At the DFT-LDA level, InAlNSb in No. 160 (+2% biaxial strain in the (0001) plane, other dimensions held) shows an electronic density of states near the Fermi level (within about 0.2 eV) of 0.247 states/eV per atom and a mean biaxial stress (tension positive) of 2.974 GPa.
According to GGA-PBE, HfRuTiN₃ in No. 156 (on the lattice of HfZrTiN3) has an average nearest-neighbor distance ⟨dNN⟩ of 2.131 angstrom and a mean distance d_avg of the 6 nearest atoms from the Ru site of 2.270 angstrom.